DFT results

With DFT-LDA, we obtain for 3R-TaS2 in R3m (at 1 GPa) a density of states within about 0.2 eV of the Fermi level of 0.752 states/eV per atom and a mean Fermi velocity of 2.882 10⁵ m/s.

With DFT-LDA, we obtain for CsCl-type cobalt monosilicide in #221 (biaxially strained by +1.2% in the (111) plane) a density of states within about 0.2 eV of the Fermi level of 0.877 states/eV per atom, a mean Fermi velocity of 2.490 10⁵ m/s, a spin polarisation near the Fermi level of -53.60 %, a largest spin moment on one atom of 0.472 μB, an energy relative to the unstrained cell of 2.929 meV/atom and a mean in-plane stress, positive in tension of 3.756 GPa.

With RPBE, we obtain for Cu₃NbTi₂ in #156 (at 15 GPa) a density of states within about 0.2 eV of the Fermi level of 0.954 states/eV per atom.

Calculations on cadmium germanium nitride in #160 (at 12 GPa) with DFT-LDA (remark: doubtful) yield a density of states within about 0.2 eV of the Fermi level of 0.080 states/eV per atom.

With GGA-PBEsol, we obtain for MoZr₂HfC₂N₂ in #8 (biaxially strained by +0.75% in the (001) plane) a density of states within about 0.2 eV of the Fermi level of 0.526 states/eV per atom, an energy relative to the unstrained cell of 1.489 meV/atom and a mean in-plane stress, positive in tension of 2.742 GPa.

With GGA-PBEsol, we obtain for NiCo₃Ge₂Si₂ in #6 a density of states within about 0.2 eV of the Fermi level of 0.390 states/eV per atom.

With GGA-PBE, we obtain for Fe2Co3Pt3 in Pmmm (on the lattice of Fe2Co3Au3) a density of states within about 0.2 eV of the Fermi level of 0.950 states/eV per atom, a spin polarisation near the Fermi level of -58.47 % and a largest spin moment on one atom of 3.088 μB.

With GGA-PBE, we obtain for MoVN₂ in #164 a density of states within about 0.2 eV of the Fermi level of 0.470 states/eV per atom and a mean Fermi velocity of 4.893 10⁵ m/s.

With GGA-PBE, we obtain for B₂NSb in #156 a density of states within about 0.2 eV of the Fermi level of 0.238 states/eV per atom and a mean Fermi velocity of 4.266 10⁵ m/s.

Calculations on NbLuSe₄ in #187 with PBE+D3(BJ) yield a density of states within about 0.2 eV of the Fermi level of 1.067 states/eV per atom, an elastic constant C11 of 64.78 GPa, an elastic constant C12 of 69.54 GPa, an elastic constant C13 of 21.14 GPa, an elastic constant C33 of 45.02 GPa and an elastic constant C44 of 3.84 GPa.

With LAK, we obtain for Ta2S5 in Cmmm (at 3 GPa) a density of states within about 0.2 eV of the Fermi level of 0.422 states/eV per atom.

With GGA-PBE, we obtain for silver indium oxide in #166 (constrained to the NaInO₂ lattice) (remark: doubtful) a density of states within about 0.2 eV of the Fermi level of 0.094 states/eV per atom.